When rhombohedral LiAsO2 (space group R-3m) is calculated with MS2 (remark: doubtful: it includes the strain energy of another functional's geometry), the E_form is -1.29 eV atom⁻¹.

When rhombohedral ordered Hg0.5Zn0.5Se (space group R3m) (+2% biaxial strain in (0001), no Poisson relaxation) is calculated with PBEsol (remark: without LO-TO splitting), the ω_max(Γ) is 201 cm-1.